First-principles data

| Formula | System | Theory | Remark | Result |
|---|---|---|---|---|
| reaction Ru(C2H5)Cp(CO)2* + O* → Ru(C2H5)Cp(CO)* + CO2* on Ru(10-15) | - | harmonic transition-state theory on RPBE//rev-vdW-DF2 | an adsorbate's ring lies on the surface, and has nearly left its metal; a lower path, on which other bonds change too, may exist; a much lower path may exist | lg(k<sub>rev</sub>/s⁻¹) at 300 °C, site-normalised, unit coverages -12.2 |
| reaction TaCp(CO)4* → Ta(cyclo[CCHCHCHCH])(CO)4* + H* on N-terminated ε-TaN(10-11) | - | harmonic transition-state theory on optB88-vdW//rev-vdW-DF2 | the same calculation in rev-vdW-DF2 missed its lab check on barriers; an adsorbate's ring lies on the surface, and has nearly left its metal; a lower path, on which other bonds change too, may exist | lg(k<sub>rev</sub>/s⁻¹) at 300 °C, site-normalised, unit coverages -4.2 |
| surface reaction Ti(CH<sub>3</sub>)<sub>2</sub>(ad) → Ti(CH<sub>3</sub>)(ad) + CH<sub>3</sub>(ad) on Si-terminated TiSi<sub>2</sub>(021) (C49 phase, axis order a < c < b) | - | harmonic transition-state theory on optB88-vdW//rev-vdW-DF2 | the same calculation in rev-vdW-DF2 missed its lab check on barriers | lg(k<sub>rev</sub>/s⁻¹) at 300 °C, site-normalised, unit coverages 7.2 |
| reaction [CH3][N]1[SiH2]2[N]([CH3])[C]12[CH3]* → cyclo[C(CH3)N(CH3)SiH2N(CH3)]* on Ni/Si-terminated NiSi(010) (axes b < a < c) | - | harmonic transition-state theory on optB88-vdW//rev-vdW-DF2 | the same calculation in rev-vdW-DF2 missed its lab check on barriers; further bonds break past the saddle | decadic logarithm of the backward rate coefficient in s⁻¹ at 300 °C 8.0 |
| reaction BH<sub>3</sub>* + F* → BH<sub>2</sub>* + HF* on Rh(111) precovered with 11.9 F per nm² | A = 1.01 nm² | harmonic transition-state theory on r2SCAN+rVV10//rev-vdW-DF2 | the same calculation in rev-vdW-DF2 missed its lab check on clean surfaces' barriers; an adsorbed state may be short-lived; only an estimate, as no saddle converged; the slab's lower magnetic state isn't used | lg(k<sub>rev</sub>/s⁻¹) at 300 °C, site-normalised, unit coverages -8.2 |
| SiH<sub>2</sub>I<sub>2</sub>(ads) → SiHI<sub>2</sub>(ads) + H(ads) on Si-terminated PtSi(011), axes b < a < c, at an F precoverage of 5.1 nm⁻² | A = 1.58 nm² | harmonic transition-state theory on RPBE//rev-vdW-DF2 | - | lg(k<sub>rev</sub>/s⁻¹) at 300 °C, site-normalised, unit coverages 10.8 |
| Langmuir–Hinshelwood step cyclo[C(CH<sub>2</sub>CH<sub>2</sub>)CHCHCHCH](a) + O(a) → cyclo[C(CH<sub>2</sub>CH)CHCHCHCH](a) + OH(a) over Ir(100) | - | harmonic transition-state theory on RPBE//rev-vdW-DF2 | - | lg(k<sub>rev</sub>/s⁻¹) at 300 °C, site-normalised, unit coverages 2.8 |
| surface reaction Si<sub>2</sub>H<sub>6</sub>* + I* ⟶ SiH<sub>3</sub>SiH<sub>2</sub>* + HI* over Si-terminated NbSi<sub>2</sub>(10-12) with 5.2 nm⁻² of preadsorbed I | A = 1.53 nm² | harmonic transition-state theory on rev-vdW-DF2 | this method missed its lab check on clean surfaces' barriers; the layer rearranges into a higher form than its reference, and a lower one may exist; the barrier may be too high, as the path starts above the reactants' lowest state | lg(k<sub>rev</sub>/s⁻¹) at 300 °C, site-normalised, unit coverages -10.5 |
| the reaction TiBr* → Ti* + Br* on Al-terminated Al3Ti(110) precovered with 5.7 Al(CH3) per nm² | 1.4 nm² cell | harmonic transition-state theory on rev-vdW-DF2 | this method missed its lab check on clean surfaces' barriers; the layer rearranges into a lower form than its reference; an adsorbed state may be short-lived; the layer has a lower arrangement that the search missed; the barrier may be too high, as the path starts above the reactants' lowest state; the saddle has no imaginary mode on a rigid slab; counts from the reactant's rearranged layer; the top may be too high, as its layer is in a higher form than the reactant's; the search may have missed a lower arrangement of the layer | lg(k<sub>rev</sub>/s⁻¹) at 300 °C, site-normalised, unit coverages 4.3 |
| the reaction Al(N(CH3)2)2* + RuF5* → Al(N(CH3)2)2F* + RuF4* on Al/Ru-terminated RuAl(110) | - | harmonic transition-state theory on r2SCAN+rVV10//rev-vdW-DF2 | the same calculation in rev-vdW-DF2 missed its lab check on barriers; the energy of spin polarization is rev-vdW-DF2's; a lower path, on which other bonds change too, may exist; the slab's lower magnetic state isn't used | lg(k<sub>rev</sub>/s⁻¹) at 300 °C, site-normalised, unit coverages -11.1 |
| surface reaction Mo(NH<sub>3</sub>)P(PF<sub>3</sub>)<sub>3</sub>(ads) → MoP(PF<sub>3</sub>)<sub>3</sub>(ads) + NH<sub>3</sub>(ads) on Mo/N-terminated β-Mo<sub>2</sub>N(001) | - | harmonic transition-state theory on rev-vdW-DF2 | this method missed its lab check on barriers; the program warned about an electronic state | lg(k<sub>rev</sub>/s⁻¹) at 300 °C, site-normalised, unit coverages 1.9 |
| surface reaction Pt(CH<sub>3</sub>)(CO)<sub>2</sub>_ads → Pt(CO)<sub>2</sub>_ads + CH<sub>3</sub>_ads over Pt(111) | - | harmonic transition-state theory on RPBE//rev-vdW-DF2 | the barrier may be too low, as DFT didn't follow the whole path; an earlier saddle may be higher | lg(k<sub>rev</sub>/s⁻¹) at 300 °C, site-normalised, unit coverages 4.8 |
| the reaction Mo(C6H6)2* + O* → Mo(cyclo[CCHCHCHCHCH])(C6H6)* + OH* on Mo(110) | - | harmonic transition-state theory on optB88-vdW//rev-vdW-DF2 | the same calculation in rev-vdW-DF2 missed its lab check on barriers; an adsorbate's ring lies on the surface, and has nearly left its metal | lg(k<sub>rev</sub>/s⁻¹) at 300 °C, site-normalised, unit coverages -19.1 |
| the reaction SiH3CH3* → SiH2CH3* + H* on Ru/Si-terminated CsCl-type RuSi(110) precovered with 7.2 Cl per nm² | 0.97 nm² cell | harmonic transition-state theory on rev-vdW-DF2 | this method missed its lab check on clean surfaces' barriers; the surface itself rearranges; the layer rearranges into a higher form than its reference, and a lower one may exist | lg(k<sub>rev</sub>/s⁻¹) at 300 °C, site-normalised, unit coverages 9.3; log10 of the reactive sticking coefficient at 300 °C, neglecting site blocking by the layer -0.4 |
| SiCl<sub>3</sub>* → SiCl<sub>2</sub>* + Cl* step on Ni-terminated δ-Ni<sub>2</sub>Si(100), indexed with b < a < c, at an Si precoverage of 13.4 nm⁻² | A = 1.05 nm² | harmonic transition-state theory on rev-vdW-DF2 | this method missed its lab check on clean surfaces' barriers; the surface itself rearranges; the layer rearranges into a higher form than its reference, and a lower one may exist; the barrier may be too high, as the path starts above the reactants' lowest state; the saddle has no imaginary mode on a rigid slab | lg(k<sub>rev</sub>/s⁻¹) at 300 °C, site-normalised, unit coverages 1.5 |
| splitting of surface-bound SiI<sub>3</sub>OC(CH<sub>3</sub>)(CHC(CH<sub>3</sub>)(O)) into acac* and SiI<sub>3</sub>* on the Co/Si-terminated (110) facet of CoSi<sub>2</sub> | acac: acetylacetonate | harmonic transition-state theory on rev-vdW-DF2 | this method missed its lab check on barriers; a lower path, on which other bonds change too, may exist | lg(k<sub>rev</sub>/s⁻¹) at 300 °C, site-normalised, unit coverages -1.6; log10 of the reaction probability per incident gas molecule at 300 °C 0.0 |
| reaction SiH3CH3* → CH3* + SiH3* on Si-terminated IrSi(011) (axes b < a < c) precovered with 2.5 CH2CHCH2 per nm² | A = 1.57 nm² | harmonic transition-state theory on RPBE//rev-vdW-DF2 | the layer rearranges into a higher form than its reference, and a lower one may exist | lg(k<sub>rev</sub>/s⁻¹) at 300 °C, site-normalised, unit coverages -14.9 |
| surface step NH<sub>3</sub>* + F* ⟶ NH<sub>2</sub>* + HF* on Ni<sub>2</sub>Al<sub>3</sub>(10-11) terminated by Al | - | harmonic transition-state theory on rev-vdW-DF2 | this method missed its lab check on barriers | lg(k<sub>rev</sub>/s⁻¹) at 300 °C, site-normalised, unit coverages 9.7 |
| CHCC* dissociation into CH* and C2* on the Si/Ti-terminated Ti<sub>5</sub>Si<sub>3</sub>(0001) surface | - | harmonic transition-state theory on RPBE//rev-vdW-DF2 | the program warned about an electronic state; an adsorbed atom has sunk below the surface | lg(k<sub>rev</sub>/s⁻¹) at 300 °C, site-normalised, unit coverages -11.3 |
| dissociation of adsorbed AlH(CH<sub>3</sub>)<sub>2</sub> into Al(CH<sub>3</sub>)<sub>2</sub>* and H* on the Al/Ni-terminated (110) surface of NiAl at a Cp precoverage of 3.7 nm⁻² | A = 1.64 nm² | harmonic transition-state theory on r2SCAN+rVV10//rev-vdW-DF2 | the same calculation in rev-vdW-DF2 missed its lab check on clean surfaces' barriers; an adsorbed state may be short-lived; the layer rearranges into a higher form than its reference, and a lower one may exist | lg(k<sub>rev</sub>/s⁻¹) at 300 °C, site-normalised, unit coverages 10.4 |
| Si<sub>3</sub>H<sub>8</sub>(ads) → SiH<sub>3</sub>SiH<sub>2</sub>(ads) + SiH<sub>3</sub>(ads) on Mo<sub>5</sub>Si<sub>3</sub>(110) with Si termination | - | harmonic transition-state theory on r2SCAN+rVV10//rev-vdW-DF2 | the same calculation in rev-vdW-DF2 missed its lab check on barriers; it probably has a faster way to split; only an estimate, as no saddle converged; a reactant or product has no intact minimum | lg(k<sub>rev</sub>/s⁻¹) at 300 °C, site-normalised, unit coverages -3.7 |
| dissociation of adsorbed HCl into adsorbed Cl and H on the Si-terminated Mo<sub>3</sub>Si(110) surface precovered with 11.8 N per nm² | A = 1.35 nm² | harmonic transition-state theory on optB88-vdW//rev-vdW-DF2 | the same calculation in rev-vdW-DF2 missed its lab check on clean surfaces' barriers; the surface itself rearranges; the layer rearranges into a higher form than its reference, and a lower one may exist; the layer has a lower arrangement that the search missed; counts from the reactant's rearranged layer; the top may be too high, as its layer is in a higher form than the reactant's; may include a further rebuilding of the surface; the barrier may be far too high, as the top wasn't joined to the reactant; no saddle, as the path falls straight to the products | lg(k<sub>rev</sub>/s⁻¹) at 300 °C, site-normalised, unit coverages -17.3 |
| reaction Al(CH3CH(CH2)CH3)2(Cp)* → Al(CH3CH(CH2)CH3)2* + (Cp)* on Al/Cu-terminated θ-CuAl2(101) | - | harmonic transition-state theory on RPBE//rev-vdW-DF2 | only an estimate, as no saddle converged | lg(k<sub>rev</sub>/s⁻¹) at 300 °C, site-normalised, unit coverages 6.7; log10 of the reaction probability per incident gas molecule at 300 °C -11.7 |
| the reaction W(CH3)6* → W(CH2)(CH3)5* + H* on W(110) | - | harmonic transition-state theory on r2SCAN+rVV10//rev-vdW-DF2 | the same calculation in rev-vdW-DF2 missed its lab check on barriers | lg(k<sub>rev</sub>/s⁻¹) at 300 °C, site-normalised, unit coverages -21.1 |
| the reaction NH3* + F* → NH2* + HF* on Al/Cu-terminated η2-CuAl(001) (axes b < c < a) | - | harmonic transition-state theory on optB88-vdW//rev-vdW-DF2 | the same calculation in rev-vdW-DF2 missed its lab check on barriers | lg(k<sub>rev</sub>/s⁻¹) at 300 °C, site-normalised, unit coverages 9.3 |
| the reaction SiH3Cl* → SiH2Cl* + H* on Si-terminated TaSi2(10-12) precovered with 3.9 N(CH3)2 per nm² | 1.53 nm² cell | harmonic transition-state theory on RPBE//rev-vdW-DF2 | the surface itself rearranges; the layer rearranges into a higher form than its reference, and a lower one may exist; the saddle has no imaginary mode on a rigid slab | lg(k<sub>rev</sub>/s⁻¹) at 300 °C, site-normalised, unit coverages 8.8 |
| reaction Sc(cyclo[C(CH2)CHCHCHCH])(MeCp)2* → Sc(MeCp)2* + cyclo[C(CH2)CHCHCHCH]* on Sc/Si-terminated ScSi(010) (axes c < a < b) | - | harmonic transition-state theory on r2SCAN+rVV10//rev-vdW-DF2 | the same calculation in rev-vdW-DF2 missed its lab check on barriers | lg(k<sub>rev</sub>/s⁻¹) at 300 °C, site-normalised, unit coverages 5.3 |
| reaction Cu(P(CH3)3)(Cp)* → Cu(cyclo[CCHCHCHCH])(P(CH3)3)* + H* on Cu(111) | - | harmonic transition-state theory on r2SCAN+rVV10//rev-vdW-DF2 | the same calculation in rev-vdW-DF2 missed its lab check on barriers; an adsorbate's ring lies on the surface, and has nearly left its metal | lg(k<sub>rev</sub>/s⁻¹) at 300 °C, site-normalised, unit coverages 1.5 |
| decomposition of adsorbed COH to adsorbed OH and adsorbed atomic carbon on Al/Co-terminated CoAl(110) | - | harmonic transition-state theory on rev-vdW-DF2 | this method missed its lab check on barriers | lg(k<sub>rev</sub>/s⁻¹) at 300 °C, site-normalised, unit coverages 1.4 |